Simulation summary

| crystal | space group | theory | remark | energy of mixing from AuIn2Sn2 and AuIn2Ag2 in the Fmm2 structure [meV/atom] |
|---|---|---|---|---|
| orthorhombic AuIn$_{2}$AgSn | No. 38 | DFT-PBE | doubtful: it includes the strain energy of another functional's geometry | 22.87 |